| Compound | System | Functional | Remark | Result |
|---|---|---|---|---|
| Si–O bond-breaking reaction with two HF in aqueous etching of SiO2, modeled by the Si(OSiH3)(OH)2-OSiH3 cluster | 3 additional explicit water molecules, 1 M preassociated etchant, associative pathway | PBE0-D3(BJ)/SMD//B3LYP-D4 | this method missed its lab check; in ωB97M-V/SMD it lies below a neighboring minimum, so is no barrier from that side | G(TS2) − G(separated reactants) for H transfer at 25 °C 43.5 kJ/mol |
| aqueous cleavage of the In-O bond of In(OH)2(H2O)-OSn(OH)3 (a cluster model of an oxide of In, Ga, Zn or Sn, such as IGZO or ITO) by oxalic acid | 3 added explicit waters, c(etchant) = 1 mol/L, via initial addition of the new group to the metal | ωB97M-V/SMD//B3LYP-D4 | this method missed its lab check; no saddle was found, so a constrained structure stands in for it; includes the metal's uptake of water; the metal may hold too few waters; forms with a further bridge, which can be much lower, were left out | Gibbs free energy of TS2 (In–O bond formation) relative to the separated reactants at 25 °C -13.6 kJ/mol |
| reaction of the OH⁻ anion with Si(GeH3)3–GeH3 (model compound for SiGe) that cleaves the Si–Ge linkage in water | associative pathway, 3 additional explicit waters, etchant concentration 1 mol/L | r2SCAN-D4/SMD//B3LYP-D4 | this method missed its lab check; no saddle was found, so a constrained structure stands in for it | free energy of the second transition state (Si–Ge bond breaking) relative to the isolated reactants at 25 °C 63.7 kJ/mol |
| the aqueous cleavage of the Si-Ge bond of SiH(SiH3)2-GeH3 (a cluster model of SiGe) by HF | 3 further explicit waters, etchant at 1 mol/L, associative path | ωB97M-V/C-PCM//B3LYP-D4 | this method missed its lab check; no saddle was found, so a constrained structure stands in for it; in ωB97M-V/SMD it lies below a neighboring minimum, so is no barrier from that side | free energy of the second transition state (Si–Ge bond breaking) relative to the isolated reactants at 25 °C 108.0 kJ/mol |
| aqueous Si–N cleavage of the Si(OH)3-NH2 cluster model of SiN_x with water as the reactant and H3PO4 as the promoter | associative pathway, 3 additional explicit waters, etchant concentration 1 mol/L | r2SCAN-D4/SMD//B3LYP-D4 | this method missed its lab check; in ωB97M-V/SMD it lies below a neighboring minimum, so is no barrier from that side | G(TS2) − G(separated reactants) for H transfer at 25 °C -19.1 kJ/mol |
| Si-N bond breaking by F⁻(aq) in SiCN modeled as a Si(NH2)3-N(CH3)2 cluster | associative pathway, 3 additional explicit waters, etchant concentration 1 mol/L | r2SCAN-D4/SMD//B3LYP-D4 | this method missed its lab check; in ωB97M-V/SMD it lies below a neighboring minimum, so is no barrier from that side | G(TS2) − G(separated reactants) for H transfer at 25 °C 35.4 kJ/mol |
| HF-induced Si–O scission of Si(NHSiH3)2(OH)-OSiH3 (SiON cluster model) in water | associative pathway, 3 additional explicit waters, etchant concentration 1 mol/L | PBE0-D3(BJ)/SMD//B3LYP-D4 | this method missed its lab check; in ωB97M-V/SMD it lies below a neighboring minimum, so is no barrier from that side | G(TS2) − G(separated reactants) for H transfer at 25 °C 42.5 kJ/mol |
| splitting of Ge(OH)3-OH at its Ge-O bond by HCl with water as the solvent | 3 additional explicit water molecules, 1 M preassociated etchant, associative pathway | PBE0-D3(BJ)/SMD//B3LYP-D4 | this method missed its lab check; in ωB97M-V/SMD it lies below a neighboring minimum, so is no barrier from that side | G(TS2) − G(separated reactants) for H transfer at 25 °C 12.0 kJ/mol |
| Si–N bond cleavage in SiH(NH2)2-NHSiH3 (H-rich nitride or polysilazane model cluster) via acidic hydrolysis with aqueous H3O⁺ | associative pathway, 3 additional explicit waters, etchant concentration 1 mol/L | PBE0-D3(BJ)/SMD//B3LYP-D4 | this method missed its lab check; in ωB97M-V/SMD it lies below a neighboring minimum, so is no barrier from that side | G(TS2) − G(separated reactants) for H transfer at 25 °C -23.8 kJ/mol; Gibbs free energy change at 25 °C from the separated reactants to the third transition state (2 H transfers) -19.1 kJ/mol |
| cleavage of the Si-O bond in the hydrogen silsesquioxane model cluster SiH2(OH)-OSiH3 by aqueous HF | associative pathway, 3 additional explicit waters, etchant concentration 1 mol/L | LC-ωPBE-D3(BJ)/SMD//B3LYP-D4 | this method missed its lab check; in ωB97M-V/SMD it lies below a neighboring minimum, so is no barrier from that side | G(TS2) − G(separated reactants) for H transfer at 25 °C 33.3 kJ/mol; free energy at 25 °C of the third activated complex (cleavage of the Si-O bond) with the separated reactants taken as zero 34.0 kJ/mol |
| aqueous Si–N cleavage of the Si(OH)3-N(SiH3)2 cluster model of SiN_x with water as the reactant and HF as the promoter | associative pathway, 3 additional explicit waters, etchant concentration 1 mol/L | ωB97M-V/C-PCM//B3LYP-D4 | this method missed its lab check; in ωB97M-V/SMD it lies below a neighboring minimum, so is no barrier from that side | ΔG‡ of the second TS (Si–N scission with H transfer, 25 °C) measured from the separated reactants 49.0 kJ/mol |
| Mo-O bond breaking by F⁻(aq) in MoO3 modeled as a MoO2(OH)-OMoO2OH cluster | 3 added explicit waters, c(etchant) = 1 mol/L, via initial addition of the new group to the metal | ωB97M-V/C-PCM//B3LYP-D4 | this method missed its lab check; the vibrations don't confirm a saddle; includes the metal's uptake of water; the metal may hold too few waters; forms with a further bridge, which can be much lower, were left out | free energy of the second transition state (Mo–O bond breaking) relative to the isolated reactants at 25 °C -23.7 kJ/mol |
| Si–O bond cleavage in Si(OH)2F-OSiH3 (a cluster model of SiO2) by HF in aqueous solution | associative pathway, 3 additional explicit waters, etchant concentration 1 mol/L | ωB97M-V/SMD//B3LYP-D4 | this method missed its lab check; in ωB97M-V/SMD it lies below a neighboring minimum, so is no barrier from that side | G(TS2) − G(separated reactants) for H transfer at 25 °C 33.0 kJ/mol |
| aqueous-phase germanium–silicon bond oxidation of Ge(OSiH3)(SiH3)2-SiH3 (a model cluster for SiGe covered by its native oxide) with H2O2 as the oxidant | 3 additional explicit water molecules, 1 M etchant, stepwise oxidation | PBE0-D3(BJ)/SMD//B3LYP-D4 | this method missed its lab check; no saddle was found, so a constrained structure stands in for it | free energy of the second transition state (Ge–Si bond breaking) relative to the isolated reactants at 25 °C 82.6 kJ/mol |
| reaction of the OH⁻ anion with Si(GeH3)(OH)2–GeH3 (model compound for SiGe) that cleaves the Si–Ge linkage in water | associative pathway, 3 additional explicit waters, etchant concentration 1 mol/L | ωB97M-V/C-PCM//B3LYP-D4 | this method missed its lab check; in ωB97M-V/SMD it lies below a neighboring minimum, so is no barrier from that side | free energy of the second transition state (Si–Ge bond breaking) relative to the isolated reactants at 25 °C -13.0 kJ/mol |
| Si–Si bond cleavage in the SiGe cluster model SiH2(OH)-Si(SiH3)2GeH3 by F⁻ in aqueous solution | associative pathway, 3 additional explicit waters, etchant concentration 1 mol/L | LC-ωPBE-D3(BJ)/SMD//B3LYP-D4 | this method missed its lab check; in ωB97M-V/SMD it lies below a neighboring minimum, so is no barrier from that side; the vibrations don't confirm a saddle | free energy of the Si–Si cleavage transition state TS2 at 25 °C relative to the reactants at infinite separation 46.8 kJ/mol |
| reaction in water of the OH⁻ anion with the silicon nitride model compound Si(NH2)2F-NHSiH3 to break the Si–N bond | 1 further explicit water, etchant at 1 mol/L, associative path | DLPNO-CCSD(T)/CBS//B3LYP-D4 plus ωB97M-V/SMD solvation | this method missed its lab check; in ωB97M-V/SMD it lies below a neighboring minimum, so is no barrier from that side; with so few waters the separated reactants lie too high, so the etchant seems too reactive | G(TS2) − G(separated reactants) for H transfer at 25 °C 17.5 kJ/mol; Gibbs free energy of TS3 (Si-N bond cleavage and H transfer) relative to the separated reactants at 25 °C 18.8 kJ/mol |
| aqueous cleavage of the Ge-F bond of [GeF5-F]²⁻ by water (helped by HF) | dissociative mechanism, 3 additional explicit waters, etchant concentration 1 mol/L | r2SCAN-D4/SMD//B3LYP-D4 | this method missed its lab check; no saddle was found, so a constrained structure stands in for it; continuum solvation is poor at so high a charge | Gibbs free energy of TS2 (Ge–O bond formation) relative to the separated reactants at 25 °C 76.0 kJ/mol |
| aqueous-phase Si–O bond scission by H3PO4 in the Si model cluster SiH2(SiH3)-OH | associative pathway, 3 additional explicit waters, etchant concentration 1 mol/L | ωB97M-V/C-PCM//B3LYP-D4 | this method missed its lab check; no saddle was found, so a constrained structure stands in for it | free energy of the second transition state (Si–O bond breaking) relative to the isolated reactants at 25 °C 28.4 kJ/mol |
| Mo–O bond cleavage in MoO2(OH)-OMoO2OH (a cluster model of MoO3) by NH3 in aqueous solution | 3 added explicit waters, c(etchant) = 1 mol/L, via initial addition of the new group to the metal | LC-ωPBE-D3(BJ)/SMD//B3LYP-D4 | this method missed its lab check; the vibrations don't confirm a saddle; includes the metal's uptake of water; the metal may hold too few waters; forms with a further bridge, which can be much lower, were left out | free energy of the second transition state (Mo–O bond breaking) relative to the isolated reactants at 25 °C 7.4 kJ/mol |
| aqueous cleavage of the Si-N bond of Si(NH2)3-NHSiH3 (a cluster model of silicon nitride) by water (helped by acetic acid) | associative pathway, 3 additional explicit waters, etchant concentration 1 mol/L | r2SCAN-D4/SMD//B3LYP-D4 | this method missed its lab check; in ωB97M-V/SMD it lies below a neighboring minimum, so is no barrier from that side | G(TS2) − G(separated reactants) for H transfer at 25 °C -20.2 kJ/mol |
| F⁻-induced Si–N bond scission in SiF3-NHSiH3 (a cluster representing silicon nitride) in water | no further explicit waters, etchant at 1 mol/L, associative path | ωB97M-V/C-PCM//B3LYP-D4 | this method missed its lab check; no saddle was found, so a constrained structure stands in for it; with so few waters the separated reactants lie too high, so the etchant seems too reactive | free energy of the second transition state (Si–N bond breaking) relative to the isolated reactants at 25 °C 99.8 kJ/mol |
| the aqueous cleavage of the Ge-Si bond of Ge(OSiH3)(SiH3)2-SiH3 (a cluster model of SiGe under its native oxide) by F⁻ | 3 further explicit waters, etchant at 1 mol/L, associative path | LC-ωPBE-D3(BJ)/SMD//B3LYP-D4 | this method missed its lab check; in ωB97M-V/SMD it lies below a neighboring minimum, so is no barrier from that side | Gibbs energy of the second transition state relative to the separated reactants (Ge-O forms and Ge-Si breaks, 25 °C) 155.3 kJ/mol |
| aqueous Si-O scission with the HF/H3O⁺ pair as the etchant (Si(OH)2F-OSiH3 cluster for SiO2) | 3 additional explicit water molecules, 1 M preassociated etchant, associative pathway | DLPNO-CCSD(T)/CBS//B3LYP-D4 plus ωB97M-V/SMD solvation | this method missed its lab check; in ωB97M-V/SMD it lies below a neighboring minimum, so is no barrier from that side | G(TS2) − G(separated reactants) for H transfer at 25 °C 34.3 kJ/mol |
| aqueous cleavage of the B-O bond of [B(OH)F2-OSiH3]⁻ (a cluster model of borosilicate glass) by water | 3 further explicit waters, in pure water, dissociative path | PBE0-D3(BJ)/SMD//B3LYP-D4 | this method missed its lab check; no saddle was found, so a constrained structure stands in for it; in ωB97M-V/SMD it lies below a neighboring minimum, so is no barrier from that side | Gibbs free energy of TS2 (B–O bond formation) relative to the separated reactants at 25 °C 80.2 kJ/mol |
| cleavage of the Nb-N bond by aqueous F⁻ in the NbO(OH)2-NHNbO(OH)2 cluster model of an oxidized Nb nitride surface | 3 added explicit waters, c(etchant) = 1 mol/L, via initial addition of the new group to the metal | r2SCAN-D4/SMD//B3LYP-D4 | this method missed its lab check; the vibrations don't confirm a saddle; includes the metal's uptake of water; the metal may hold too few waters; forms with a further bridge, which can be much lower, were left out | free energy of the second transition state (Nb–N bond breaking) relative to the isolated reactants at 25 °C -55.1 kJ/mol |
| Ge(SiH3)F2-H + HF2⁻ (aqueous Ge-H cleavage, SiGe cluster model) | associative pathway, 3 additional explicit waters, etchant concentration 1 mol/L | PBE0-D3(BJ)/SMD//B3LYP-D4 | this method missed its lab check; in ωB97M-V/SMD it lies below a neighboring minimum, so is no barrier from that side | TS2 free energy at 25 °C referenced to infinitely separated reactants (Ge-F bond forming, 2 H transfers) 57.5 kJ/mol |
| the aqueous cleavage of the Si-O bond of Si-OH at a corner of the cube Si8O12, whose other corners bear H (a cluster model of SiO2) by HF with H3O⁺ | 3 further explicit waters, etchant at 1 mol/L, its parts already together, associative path | ωB97M-V/SMD//B3LYP-D4 | this method missed its lab check; in ωB97M-V/SMD it lies below a neighboring minimum, so is no barrier from that side | G(TS2) − G(separated reactants) for H transfer at 25 °C 27.7 kJ/mol |
| cleavage of the Si–H bond in the silicon cluster model Si(SiH3)3–H by NH3 in aqueous solution | 3 more waters included explicitly, 1 mol dm⁻³ etchant, proceeds directly with no adduct | r2SCAN-D4/SMD//B3LYP-D4 | this method missed its lab check; in ωB97M-V/SMD it lies below a neighboring minimum, so is no barrier from that side | G(TS2) − G(separated reactants) for H transfer at 25 °C 142.1 kJ/mol |
| the aqueous cleavage of the Si-O bond of Si(OSiH3)3-OH (a cluster model of SiO2) by F⁻ with NH4⁺ | 3 further explicit waters, etchant at 1 mol/L, its parts already together, associative path | ωB97M-V/C-PCM//B3LYP-D4 | this method missed its lab check; in ωB97M-V/SMD it lies below a neighboring minimum, so is no barrier from that side; a structure keeps a stray imaginary mode | G(TS2) − G(separated reactants) for H transfer at 25 °C 44.5 kJ/mol |
| Mo–O bond cleavage in MoO2(OH)-OMoO2OH (a cluster model of MoO3) by HBr in aqueous solution | pathway with the new ligand coordinating to the metal first, 3 additional explicit waters, preformed etchant complex at 1 mol/L | PBE0-D3(BJ)/SMD//B3LYP-D4 | this method missed its lab check; the vibrations don't confirm a saddle; includes the metal's uptake of water; the metal may hold too few waters; forms with a further bridge, which can be much lower, were left out | free energy of the second transition state (Mo–O bond breaking) relative to the isolated reactants at 25 °C 34.4 kJ/mol |
| cleavage of the Si-N bond in Si(NH2)2F-NHSiH3 (Si3N4 cluster model) by aqueous HF in the presence of H3PO4 | 3 additional explicit water molecules, 1 M preassociated etchant, associative pathway | LC-ωPBE-D3(BJ)/SMD//B3LYP-D4 | this method missed its lab check; in ωB97M-V/SMD it lies below a neighboring minimum, so is no barrier from that side | G(TS2) − G(separated reactants) for H transfer at 25 °C -59.1 kJ/mol |